First-principles data

Ba2PdAu4Ga3 in P-4m2 was studied in r2SCAN meta-GGA, where its unscreened Drude plasma frequency ħω_p equals 4.41 eV, its minimum principal-axis bare plasma energy ħω_p,min equals 3.32 eV, its lowest volume plasmon energy Ep equals 9.87 eV, its localized surface plasmon resonance quality factor −ε1/ε2 at 633 nm equals 0.52, its fraction of incident sunlight absorbed by an opaque specimen equals 35 % and its visible light transmission (VLT) through a 10 nm film equals 31 %.

Hf₂ZnSb in #11 was studied in r2SCAN meta-GGA, where its unscreened Drude plasma frequency ħω_p equals 3.72 eV, its minimum principal-axis bare plasma energy ħω_p,min equals 2.85 eV, its lowest volume plasmon energy Ep equals 17.25 eV, its fraction of incident sunlight absorbed by an opaque specimen equals 50 %, its visible light transmission (VLT) through a 10 nm film equals 28 % and its hyperbolic window width equals 0.00 eV.

Mg₂Au₅Ge in #65 was studied in r2SCAN meta-GGA, where its unscreened Drude plasma frequency ħω_p equals 6.93 eV, its minimum principal-axis bare plasma energy ħω_p,min equals 6.27 eV, its localized surface plasmon resonance quality factor −ε1/ε2 at 633 nm equals 1.3, its fraction of incident sunlight absorbed by an opaque specimen equals 21 %, its visible light transmission (VLT) through a 10 nm film equals 23 % and its hyperbolic window width equals 0.00 eV.

Within r2SCAN meta-GGA, La₂In₃Sn₃ in #47 is found to have an unscreened Drude plasma frequency ħω_p of 5.91 eV, a lowest volume plasmon energy Ep of 12.67 eV, a localized surface plasmon resonance quality factor −ε1/ε2 at 633 nm of 0.80, a fraction of incident sunlight absorbed by an opaque specimen of 26 %, a visible light transmission (VLT) through a 10 nm film of 23 % and a hyperbolic window width of 0.00 eV.

MgZrCoNi in #216 was studied in r2SCAN meta-GGA, where its unscreened Drude plasma frequency ħω_p equals 3.96 eV, its lowest volume plasmon energy Ep equals 14.45 eV, its localized surface plasmon resonance quality factor −ε1/ε2 at 633 nm equals 0.00, its fraction of incident sunlight absorbed by an opaque specimen equals 45 %, its visible light transmission (VLT) through a 10 nm film equals 25 % and its mean ε2 over 800–2500 nm (interband only, no Drude term) equals 24.

Within r2SCAN meta-GGA, Ca₂ZnAl₆ in #12 is found to have an unscreened Drude plasma frequency ħω_p of 4.82 eV, a minimum principal-axis bare plasma energy ħω_p,min of 4.15 eV, a lowest volume plasmon energy Ep of 13.45 eV, a localized surface plasmon resonance quality factor −ε1/ε2 at 633 nm of 0.36, a fraction of incident sunlight absorbed by an opaque specimen of 31 % and a visible light transmission (VLT) through a 10 nm film of 14 %.

La₂RhGe₃ in #25 was studied in r2SCAN meta-GGA, where its unscreened Drude plasma frequency ħω_p equals 2.59 eV, its minimum principal-axis bare plasma energy ħω_p,min equals 1.94 eV, its lowest volume plasmon energy Ep equals 13.75 eV, its fraction of incident sunlight absorbed by an opaque specimen equals 47 %, its visible light transmission (VLT) through a 10 nm film equals 24 % and its hyperbolic window width equals 0.00 eV.

Mg₈PtAu₂ in #12 was studied in r2SCAN meta-GGA, where its unscreened Drude plasma frequency ħω_p equals 6.17 eV, its minimum principal-axis bare plasma energy ħω_p,min equals 5.41 eV, its lowest volume plasmon energy Ep equals 10.27 eV, its localized surface plasmon resonance quality factor −ε1/ε2 at 633 nm equals 0.69, its fraction of incident sunlight absorbed by an opaque specimen equals 23 % and its visible light transmission (VLT) through a 10 nm film equals 23 %.

Within r2SCAN meta-GGA, BaCa₂LaPt in #123 is found to have an unscreened Drude plasma frequency ħω_p of 2.56 eV, a minimum principal-axis bare plasma energy ħω_p,min of 2.40 eV, a lowest volume plasmon energy Ep of 9.99 eV, a localized surface plasmon resonance quality factor −ε1/ε2 at 633 nm of 0.22, a fraction of incident sunlight absorbed by an opaque specimen of 45 % and a visible light transmission (VLT) through a 10 nm film of 38 %.

Y₂Cu₇Al₁₂ in #147 was studied in r2SCAN meta-GGA, where its unscreened Drude plasma frequency ħω_p equals 4.29 eV, its minimum principal-axis bare plasma energy ħω_p,min equals 3.48 eV, its lowest volume plasmon energy Ep equals 15.26 eV, its localized surface plasmon resonance quality factor −ε1/ε2 at 633 nm equals 0.36, its fraction of incident sunlight absorbed by an opaque specimen equals 32 % and its visible light transmission (VLT) through a 10 nm film equals 15 %.

WCo₂Ni in #139 was studied in r2SCAN meta-GGA, where its unscreened Drude plasma frequency ħω_p equals 3.86 eV, its minimum principal-axis bare plasma energy ħω_p,min equals 3.60 eV, its lowest volume plasmon energy Ep equals 9.94 eV, its fraction of incident sunlight absorbed by an opaque specimen equals 40 %, its visible light transmission (VLT) through a 10 nm film equals 12 % and its hyperbolic window width equals 0.00 eV.

Within r2SCAN meta-GGA, Ba2GaSn3 in Cm is found to have an unscreened Drude plasma frequency ħω_p of 2.91 eV, a minimum principal-axis bare plasma energy ħω_p,min of 2.64 eV, a lowest volume plasmon energy Ep of 10.55 eV, a fraction of incident sunlight absorbed by an opaque specimen of 57 %, a visible light transmission (VLT) through a 10 nm film of 26 % and a hyperbolic window width of 0.00 eV.

CuHgCr4S8 in F-43m was studied in r2SCAN meta-GGA, where its unscreened Drude plasma frequency ħω_p equals 1.44 eV, its lowest volume plasmon energy Ep equals 20.21 eV, its fraction of incident sunlight absorbed by an opaque specimen equals 70 %, its visible light transmission (VLT) through a 10 nm film equals 49 % and its mean ε2 over 800–2500 nm (interband only, no Drude term) equals 3.5.

CaAuCdIn in #36 was studied in r2SCAN meta-GGA, where its unscreened Drude plasma frequency ħω_p equals 4.57 eV, its minimum principal-axis bare plasma energy ħω_p,min equals 3.86 eV, its lowest volume plasmon energy Ep equals 9.13 eV, its localized surface plasmon resonance quality factor −ε1/ε2 at 633 nm equals 0.03, its fraction of incident sunlight absorbed by an opaque specimen equals 38 % and its visible light transmission (VLT) through a 10 nm film equals 21 %.

Sr₃Au₄Zn₇ in #12 was studied in r2SCAN meta-GGA, where its unscreened Drude plasma frequency ħω_p equals 4.25 eV, its minimum principal-axis bare plasma energy ħω_p,min equals 3.62 eV, its lowest volume plasmon energy Ep equals 9.88 eV, its localized surface plasmon resonance quality factor −ε1/ε2 at 633 nm equals 0.85, its fraction of incident sunlight absorbed by an opaque specimen equals 30 % and its visible light transmission (VLT) through a 10 nm film equals 29 %.

Within r2SCAN meta-GGA, SrMg₂Ag₃ in #63 is found to have an unscreened Drude plasma frequency ħω_p of 4.46 eV, a minimum principal-axis bare plasma energy ħω_p,min of 3.84 eV, a lowest volume plasmon energy Ep of 8.03 eV, a localized surface plasmon resonance quality factor −ε1/ε2 at 633 nm of 1.7, a fraction of incident sunlight absorbed by an opaque specimen of 22 % and a visible light transmission (VLT) through a 10 nm film of 39 %.

Zr₄As₃P in #166 was studied in r2SCAN meta-GGA, where its unscreened Drude plasma frequency ħω_p equals 4.40 eV, its minimum principal-axis bare plasma energy ħω_p,min equals 2.98 eV, its lowest volume plasmon energy Ep equals 18.53 eV, its fraction of incident sunlight absorbed by an opaque specimen equals 44 %, its visible light transmission (VLT) through a 10 nm film equals 36 % and its hyperbolic window width equals 0.00 eV.

Within r2SCAN meta-GGA, MgZn in #51 is found to have an unscreened Drude plasma frequency ħω_p of 7.52 eV, a minimum principal-axis bare plasma energy ħω_p,min of 6.78 eV, a lowest volume plasmon energy Ep of 12.11 eV, a localized surface plasmon resonance quality factor −ε1/ε2 at 633 nm of 1.5, a fraction of incident sunlight absorbed by an opaque specimen of 18 % and a visible light transmission (VLT) through a 10 nm film of 15 %.

Within r2SCAN meta-GGA, CaRuIrP₂ in #119 is found to have an unscreened Drude plasma frequency ħω_p of 3.90 eV, a minimum principal-axis bare plasma energy ħω_p,min of 3.60 eV, a lowest volume plasmon energy Ep of 2.74 eV, a spectral width of the transmission window above the plasmon of 0.00 eV, a fraction of incident sunlight absorbed by an opaque specimen of 50 % and a visible light transmission (VLT) through a 10 nm film of 28 %.

Ca2Au3Ga5 in Ibam was studied in r2SCAN meta-GGA, where its unscreened Drude plasma frequency ħω_p equals 4.62 eV, its minimum principal-axis bare plasma energy ħω_p,min equals 4.43 eV, its lowest volume plasmon energy Ep equals 12.83 eV, its localized surface plasmon resonance quality factor −ε1/ε2 at 633 nm equals 0.53, its fraction of incident sunlight absorbed by an opaque specimen equals 31 % and its visible light transmission (VLT) through a 10 nm film equals 29 %.

Within r2SCAN meta-GGA, Ba₂Ga₅Al₃ in #115 is found to have an unscreened Drude plasma frequency ħω_p of 3.92 eV, a minimum principal-axis bare plasma energy ħω_p,min of 2.19 eV, a lowest volume plasmon energy Ep of 12.02 eV, a fraction of incident sunlight absorbed by an opaque specimen of 39 %, a visible light transmission (VLT) through a 10 nm film of 15 % and a hyperbolic window width of 0.00 eV.

Within r2SCAN meta-GGA, Mg5TiPt6 in Immm is found to have an unscreened Drude plasma frequency ħω_p of 4.82 eV, a minimum principal-axis bare plasma energy ħω_p,min of 2.90 eV, a lowest volume plasmon energy Ep of 16.68 eV, a localized surface plasmon resonance quality factor −ε1/ε2 at 633 nm of 0.34, a fraction of incident sunlight absorbed by an opaque specimen of 35 % and a visible light transmission (VLT) through a 10 nm film of 21 %.

EuZn₂Ge₂ in #139 was studied in r2SCAN meta-GGA, where its unscreened Drude plasma frequency ħω_p equals 3.66 eV, its minimum principal-axis bare plasma energy ħω_p,min equals 3.56 eV, its lowest volume plasmon energy Ep equals 14.37 eV, its fraction of incident sunlight absorbed by an opaque specimen equals 47 %, its visible light transmission (VLT) through a 10 nm film equals 21 % and its hyperbolic window width equals 0.00 eV.

Y4TiRh5 in P4/mmm was studied in r2SCAN meta-GGA, where its unscreened Drude plasma frequency ħω_p equals 3.89 eV, its minimum principal-axis bare plasma energy ħω_p,min equals 3.81 eV, its lowest volume plasmon energy Ep equals 11.03 eV, its localized surface plasmon resonance quality factor −ε1/ε2 at 633 nm equals 0.20, its fraction of incident sunlight absorbed by an opaque specimen equals 41 % and its visible light transmission (VLT) through a 10 nm film equals 38 %.